Ba2ZnAs2(120) [Ibam, orthorhombic] by r2SCAN+rVV10 => surface energy per unit area 0.64 J/m^2